Computed values

[HSE06-D3(BJ)//r2SCAN+rVV10 with a ωB97M-V cluster correction] OH-terminated amorphous SiO₂ (4.1 OH/nm²), reaction O-H* + O-Cu(dmap)* → (O)2Cu* + Hdmap (later ligand exchange; following O-H* + Cu(dmap)2 → O-Cu(dmap)* + Hdmap; the grafted Cu is bonded to one O of the surface; dmap = 1-dimethylamino-2-propoxo), periodic surface cell, 1.45 nm² (remark: r2SCAN+rVV10 missed its lab check on barriers; may be largely strain; one patch of a glass that a learned potential made): activation barrier (from the start of the path) = 0.28 eV, reverse barrier (from the adsorbed products) = 0.50 eV, overall barrier (largest rise from any state to a later one, desorption included) = 3.01 eV
[RPBE//r2SCAN+rVV10] Si(110):H (1 H per top Si), etch step (*Si)(*SiH)2Si• + CF4(g) → (*Si)(*SiH)2SiF + CF3(g) (the dangling bond taking F from CF4), supercell cross-section 1.25 nm² (remark: r2SCAN+rVV10 missed its lab check on barriers; semilocal DFT tends to lower or remove radicals' barriers): activation barrier (from the adsorbed state) = 1.21 eV, transition-state energy (relative to the separated reactants) = 1.26 eV, reverse barrier (from the adsorbed products) = 1.43 eV, overall barrier (largest rise from any state to a later one, desorption included) = 1.26 eV
[HSE06-D3(BJ)//r2SCAN+rVV10 with a ωB97M-V cluster correction] β-Si₃N₄(0001) with respective NH₂ and NH surface densities of 6.0 and 6.0 nm⁻², reaction N-H* + PO(OMe)3 → N-PO(OMe)2* + MeOH (first ligand exchange), slab area 1.50 nm² per cell (remark: r2SCAN+rVV10 missed its lab check on barriers): activation barrier (from the adsorbed state) = 1.82 eV, transition-state energy (relative to the separated reactants) = 1.13 eV, reverse barrier (from the adsorbed products) = 1.86 eV, overall barrier (largest rise from any state to a later one, desorption included) = 1.82 eV
[HSE06-D3(BJ)//r2SCAN+rVV10 with a ωB97M-V cluster correction] Ge(110):H (1 H per top Ge), etch step (*Ge)(*GeH)2Ge• + COF2(g) → (*Ge)(*GeH)2GeF + COF(g) (the dangling bond taking F from COF2), supercell cross-section 1.36 nm² (remark: r2SCAN+rVV10 missed its lab check on barriers; semilocal DFT tends to lower or remove radicals' barriers): activation barrier (from the adsorbed state) = 1.68 eV, transition-state energy (relative to the separated reactants) = 1.52 eV, reverse barrier (from the adsorbed products) = 1.24 eV, overall barrier (largest rise from any state to a later one, desorption included) = 1.68 eV
[ωB97M-V//r2SCAN+rVV10] C(001)-(2×1):H, reaction H* + H* → H2(g) (recombinative desorption) at the two atoms of one dimer (C-H and C-H), periodic surface cell, 1.01 nm² (remark: r2SCAN+rVV10 missed its lab check on barriers; a spin crossing wasn't calculated; its electronic state is in doubt; the saddle may be that of another motion): activation barrier (largest rise from a minimum to a saddle) = 5.04 eV, reverse barrier (largest rise from a minimum to a saddle) = 1.18 eV
[r2SCAN+rVV10] glassy Al₂SiO₅, reaction Si-O + HCl → Si-Cl + H-O of one molecule with one Si-O bond, one reaction site chosen for a low transition state: 1.57 Å bond, attacked Si 4-fold coordinated by O, leaving O linked to 1 Si and 1 Al at 134° from the bond (remark: barely checked against measurements; a learned potential made the glass; other bonds change too; probably about 0.2 eV too low, to judge by coupled cluster on molecules; the search is unsure in glasses with a metal; the attacked bond doesn't fully break): activation barrier (from the molecule's lowest state beside the bond) = 0.60 eV
[ωB97M-V//r2SCAN+rVV10] fluorinated alpha-Al₂O₃(0001), 15.3 F/nm², ligand transfer F* + Al(CH3)3 → CH3* + AlF(CH3)2, which hands CH3 to a top Al atom (originally bonded to 3 O and 3 F; already with 2 CH3 in place of as many F), 1.37 nm^2 surface supercell (remark: r2SCAN+rVV10 missed its lab check on barriers; a lower path may exist; a surface atom is also pulled from its site; other bonds change too; the saddle may be that of another motion): activation barrier (from the adsorbed state) = 1.22 eV, transition-state energy (relative to the separated reactants) = 0.71 eV, reverse barrier (from an intermediate) = 0.66 eV, overall barrier (largest rise from any state to a later one, desorption included) = 2.10 eV
[RPBE//r2SCAN+rVV10] otherwise clean Si(111)-(2×2) with adatoms, reaction F* + H* → HF(g) (recombinative desorption) at an adatom and the nearest rest atom (Si-F and Ge-H), periodic surface cell, 1.54 nm² (remark: r2SCAN+rVV10 missed its lab check on barriers): activation barrier = 2.33 eV, reverse barrier (from the adsorbed products) = 0.50 eV